According to MS-PBEl, WInO4 [Cmmm] has a D(E) averaged from about 0.2 eV below to about 0.2 eV above EF of 0.199 states/eV per atom. At the optB86b-vdW level, beta1-Ni3Si shows a D(E) averaged from about 0.2 eV below to about 0.2 eV above EF of 0.567 states/eV per atom and a mean Fermi velocity ⟨vF⟩ of 1.477 10⁵ m/s. At the rev-vdW-DF2 level, SnTe2 [Pnnm] shows a D(E) averaged from about 0.2 eV below to about 0.2 eV above EF of 0.279 states/eV per atom. According to N12, BaPdHgGa [R3m] has a D(E) averaged from about 0.2 eV below to about 0.2 eV above EF of 0.589 states/eV per atom and a mean Fermi velocity ⟨vF⟩ of 5.139 10⁵ m/s. At the HISS+SOC level, ZrPtGe [P-62m] shows a D(E) averaged from about 0.2 eV below to about 0.2 eV above EF of 0.277 states/eV per atom. According to LDA, Hf2GaN [P63/mmc] (under uniaxial strain of +1.5% in the [1-100] direction) (remark: doubtful) has a D(E) averaged from about 0.2 eV below to about 0.2 eV above EF of 0.304 states/eV per atom. At the AM05 level, Cd4Pd2GaAl [P-6m2] (in the Mg4Pd2GaAl lattice) shows a D(E) averaged from about 0.2 eV below to about 0.2 eV above EF of 0.224 states/eV per atom. At the LDA level, Pt3In4 [R-3m] (in the Rh3In4 lattice) shows a D(E) averaged from about 0.2 eV below to about 0.2 eV above EF of 0.362 states/eV per atom. At the GGA-PBEsol level, IrSn2 [Fm-3m] shows a D(E) averaged from about 0.2 eV below to about 0.2 eV above EF of 0.441 states/eV per atom, a mean Fermi velocity ⟨vF⟩ of 7.568 10⁵ m/s, a direction-averaged Drude plasma frequency of 5.962 eV and a ρ0λ averaged over transport directions of 11.43 10⁻¹⁶ Ω m². According to r²SCAN, CsCl-type PdAl (under biaxial strain of +2.4% in the (001) plane) has a D(E) averaged from about 0.2 eV below to about 0.2 eV above EF of 0.308 states/eV per atom and a mean Fermi velocity ⟨vF⟩ of 10.77 10⁵ m/s. According to GGA-PBEsol, Y4In2O [I4/mmm] (remark: doubtful: the average over energy may be far from the value at the Fermi level itself, and can even change the other way) has a D(E) averaged from about 0.2 eV below to about 0.2 eV above EF of 0.508 states/eV per atom. According to TM, RuIr3 [Pmmm] has a D(E) averaged from about 0.2 eV below to about 0.2 eV above EF of 0.868 states/eV per atom and a mean Fermi velocity ⟨vF⟩ of 5.942 10⁵ m/s.